DFT results

| crystal | case | method | remark | E(initial) w.r.t. isolated passivated site (q = 0) + gas-phase NH3 [eV] |
|---|---|---|---|---|
| Si dangling bond back-bonded to three O atoms near the interface of SiO2 on Si0.75Ge0.25(110) strained to Si | 4.3 Å into the amorphous SiO2 from interface 2, total charge 0, reaction: Si-H + NH3 → Si-NH2 + H2 | RPBE | one path at one site in one model; an end point may not be fully relaxed; may include a change elsewhere in the stack; the path dips below its start; the reactants have a lower arrangement; not checked against measurements | 1.47 |